{"compound": "bare Mo(110)", "system": "surface Mo atom (bonded to 10 Mo, and to C of the adsorbate; level with the adsorbate-free surface's top heavy atom; one of 8 alike) beside the adsorbed product of the step AlMe* → Al* + Me* (earlier: AlMe3 monomer dissociates at its bond to Me, then the fragment gives Me to the face), coverage 0.89 per nm²", "method": "RPBE ΔSCF on r2SCAN+rVV10 geometries", "remark": "its lab check passed, but had no case like this; the product may have lower forms", "molybdenum 3d5/2 electron binding energy below the Fermi level after calibration against a single experimental peak [eV]": 227.72, "Mo 3d5/2 chemical shift referenced to the substrate's own Mo 3d5/2 line [eV]": -0.17}